Calculated properties

compound & symmetry & case & method & result \\
\hline
YbBe2P2(0001) slab & P-3m1, trigonal & - & r²SCAN+rVV10 & workfunction 4.23 eV \\
Cd3In & R-3m & - & r²SCAN+rVV10 & plasma energy along the a direction 9.06 eV; ωp (E ∥ b) 9.06 eV; Drude plasma frequency for E ∥ c 7.32 eV; ωp (maximum over directions) 9.06 eV \\
PtCu3Be4(116) slab & I4/mmm, tetragonal & - & r²SCAN & surface formation energy 1.89 J m-2 \\
PbFe2O4 & Pnma & - & r²SCAN+U & highest magnetic moment on any atom 3.98 Bohr magnetons; μ_0M_s 0.00 T; FM stabilisation energy against the most favourable competing order -96 meV per magnetic atom \\
Sn4Se3S & Pm, monoclinic & temperature: 300 & r²SCAN+rVV10 & lattice thermal conductivity along the most conductive direction at 300 K (BTE, r2SCAN) 2.83 W/m·K; average LTC at 300 K excluding isotope scattering, from r2SCAN Boltzmann transport calculations 1.66 W/m·K; τ_4ph⁻¹/τ_tot⁻¹ for heat-carrying modes (r2SCAN-BTE, T = 300 K) 13.0 %; MFP below which phonons contribute 50% of κ_lat at 300 K (r²SCAN, BTE) 14.0 nm; κL along a at 300 K (BTE, r2SCAN) 1.24 W/m·K; phonon thermal conductivity along b at 300 K from r²SCAN Boltzmann transport calculations 2.83 W/m·K \\
Te2SeO7 & Pmn21, orthorhombic & - & r²SCAN & bulk modulus 28 GPa \\
CaSc4B4ON2 & P-3m1, trigonal & - & r²SCAN & shear modulus 149 GPa; Young's modulus of elasticity 349 GPa \\
TiSe3 & P21/m, monoclinic & - & Boltzmann transport at a constant relaxation time (r²SCAN's bands fitted to HSE06's, with spin-orbit coupling) & maximum n-type power factor at 600 K (τ = 10 fs) 80.2 μW/(cm K²); best-axis power factor S²σ at optimal electron doping at 600 K for a relaxation time of 10 fs 213.0 μW/(cm K²); peak thermoelectric power factor (PF) for holes at 600 K with a constant relaxation time of 10 fs 15.9 μW/(cm K²); doping-optimized p-type power factor along the most favorable axis at 600 K for a 10 fs scattering time 43.4 μW/(cm K²); Seebeck coefficient S at 600 K and zero doping -192 μV/K; conductivity effective mass m*c at 600 K for an electron concentration of 10²¹ cm⁻³ 0.44 m_0 \\
Lu2SnN & P63/mmc, hexagonal & - & PBEsol & bulk modulus 112 GPa \\
Pb4NiS4 & P-43m & - & r²SCAN & bulk modulus 43 GPa \\
YBiTe3 & R-3m, rhombohedral & temperature: 600, bands: hse06, carriers: holes, doping: 19 & perturbation theory (r²SCAN) & high-frequency dielectric constant used as input to AMSET 13.9 \\
GaSi4As & P63mc, hexagonal & - & HSE06 & smallest HSE06 direct gap between the first and second conduction bands near the band edge (up to 5 eV) 0.03 eV; limited electron m*_DOS (HSE06) 1.57 m_0 \\
T2-MgAl2C2 & - & temperature: 300 & r²SCAN & lattice thermal conductivity along the most conductive direction at 300 K (BTE, r2SCAN) 21.88 W/m·K; average LTC at 300 K excluding isotope scattering, from r2SCAN Boltzmann transport calculations 20.05 W/m·K; τ_4ph⁻¹/τ_tot⁻¹ for heat-carrying modes (r2SCAN-BTE, T = 300 K) 7.6 %; MFP below which phonons contribute 50% of κ_lat at 300 K (r²SCAN, BTE) 29.3 nm; κL along a at 300 K (BTE, r2SCAN) 21.88 W/m·K; phonon thermal conductivity along b at 300 K from r²SCAN Boltzmann transport calculations 21.88 W/m·K \\
Pd6Zn7(001) slab & Immm, orthorhombic & - & r²SCAN & surface formation energy 1.09 J m-2 \\
Ba2BiGaO6 & Fm-3m & - & HSE06 & calculated VBM–CBM gap 0.31 eV \\
BeFeGeO4 & R3, rhombohedral & - & r²SCAN+U & volume 11.5 Å³ per atom \\
AgZn3AuO5 & Cm, monoclinic & - & HSE06 & calculated smallest direct gap 2.63 eV; mass per unit volume 7.33 g/cm^3; decomposition energy (negative if stable) 53 meV atom⁻¹ \\
NaPt3O6 & Cmmm, orthorhombic & - & PBEsol & line resistivity at 8 nm linewidth and 300 K (square cross-section) 15.6 μΩ-cm \\
SnSb2Te4 & R-3m, rhombohedral & temperature: 300 & r²SCAN+rVV10 & lattice thermal conductivity along the most conductive direction at 300 K (BTE, r2SCAN) 1.48 W/m·K; average LTC at 300 K excluding isotope scattering, from r2SCAN Boltzmann transport calculations 1.19 W/m·K; τ_4ph⁻¹/τ_tot⁻¹ for heat-carrying modes (r2SCAN-BTE, T = 300 K) 11.9 %; MFP below which phonons contribute 50% of κ_lat at 300 K (r²SCAN, BTE) 7.7 nm \\
Sn3As3P & I213 & (100) surface & r²SCAN & ionisation energy 5.03 eV \\
Nd14Bi6O15 & Amm2, orthorhombic & - & r²SCAN & reflectance contrast between polarisations at 633 nm 44 points; redness minus yellowness (a* − b*) 42 \\
spinel MgSc2S4 & - & - & r²SCAN & bulk modulus 76 GPa \\
Be2SnP2Se & I-4m2 & - & r²SCAN & magnetic moment 0.00 μB/atom \\
Cu3Ge2 & Pnma, orthorhombic & - & r²SCAN & frequency increase Δω of the highest Raman mode on a linear contraction of 1% 15.1 1/cm \\
Mg3Nb2O8 & P2/c & - & PBE0 & formation energy per atom -2.78 eV/atom \\
YAl3O6 & C2/c, monoclinic & - & DD-r²SCANH with spin-orbit coupling & calculated VBM–CBM gap 7.96 eV \\
Be2SiS4 & I-42m, tetragonal & - & r²SCAN & mass per unit volume 2.42 g/cm^3; atomisation energy per atom 4.42 eV/atom \\
Ga2Al4O9 & P63cm, hexagonal & - & r²SCAN & mass per unit volume 4.49 g/cm^3; decomposition energy (negative if stable) 113 meV atom⁻¹; atomisation energy per atom 5.83 eV/atom \\
ErBO3 & C2/c, monoclinic & - & r²SCAN & formation energy per atom -3.42 eV/atom \\
Cu4Se5S & Pmmn, orthorhombic & - & r²SCAN with the coupling to phonons & linear specific heat coefficient at the r2SCAN level 27.98 mJ/(mol K²) \\
YCu3Sc2S6 & R3, rhombohedral & - & r²SCAN & bulk modulus 86 GPa \\
SrN4 & Pnma, orthorhombic & - & r²SCAN & highest magnetic moment on any atom 0.18 Bohr magnetons; μ_0M_s 0.00 T; FM stabilisation energy against the most favourable competing order -45 meV per magnetic atom \\